Simulation summary

With rev-vdW-DF2, we obtain for the band of the wag of BH2 bonded to Ge and Si (mixed with the Ge-B stretch of BH2 bonded to Ge and Si; bend of SiH bonded to B and two Si; the lower in wavenumber of 2 such; one mode per cell) at the reacting site after the step BH3(g) → BH2* + H* (at the two atoms of one dimer (bare Si and bare Ge)) on Si(001)-(2×1) slab with the remaining surface sites passivated by hydrogen (cell area 2.4 nm²) (remark: the product may have lower forms) a harmonic frequency of 587 cm^-1.